Simulation summary

r²SCAN gives Gd,Nb-codoped polar orthorhombic Hf₀.₅Zr₀.₅O₂ (Pca2₁) with 12.5% Gd and 12.5% Nb on the cation sites (stress-free, one quasi-random Hf12Zr12Gd4Nb4O64 cell, uniform polarization reversal through the tetragonal structure) (remark: not checked against measurements) a ferroelectric switching energy barrier of 25.2 meV per formula unit, an energy difference between the reversed and initial states at fixed dopant positions of -5.9 meV per formula unit and a spontaneous polarisation along c, taken as half the switched charge of 49.4 μC/cm2.

r²SCAN gives a near-interfacial (V_O + F) defect in the a-Al₂O₃/bixbyite In₂O₃(001) heterostructure (4.7 Å into the bixbyite In2O3 from interface 1) (remark: one site in one model; not checked against measurements) a reaction energy ΔE for passivation with a reservoir of F₂ molecules and the Fermi level in the middle of the bixbyite In₂O₃ band gap (exothermic if ΔE < 0) of -4.26 eV and a passivation reaction energy (negative if exothermic) from HF, releasing 1/2 H2 (Fermi level at mid-gap of bixbyite In2O3) of -1.44 eV.